Simulation summary

PBE0-D3(BJ) run on the gas-phase reaction ZrI4 → ZrI3 + I (remark: not checked against measurements) finished: BDE_298 = 327.2 kJ mol⁻¹, reaction entropy ΔS_r (298 K, 1 bar) = 150 J/(mol K)
ωB97M-V//PBE0-D3(BJ) run on gas-phase reaction Zn(OEt)2 → Zn(OEt) + OEt (remark: not checked against measurements) finished: BDE_298 = 343.8 kJ mol⁻¹, G(products) − G(reactants) at 298 K and 1 bar = 287 kJ mol⁻¹, G(products) − G(reactants) at 500 K and 1 bar = 246 kJ mol⁻¹, G(products) − G(reactants) at 700 K and 1 bar = 205 kJ mol⁻¹
PBE0-D3(BJ) run on the gas-phase reaction SiF3(NH2) → SiF3 + NH2 (remark: not checked against measurements) finished: BDE_298 = 479.4 kJ mol⁻¹, reaction entropy ΔS_r (298 K, 1 bar) = 152 J/(mol K)
ωB97M-V//PBE0-D3(BJ) run on gas-phase reaction Si(OH)(OtBu)3 → Si(OtBu)3 + OH (remark: not checked against measurements) finished: BDE_298 = 584.2 kJ mol⁻¹, G(products) − G(reactants) at 298 K and 1 bar = 535 kJ mol⁻¹, G(products) − G(reactants) at 500 K and 1 bar = 501 kJ mol⁻¹, G(products) − G(reactants) at 700 K and 1 bar = 468 kJ mol⁻¹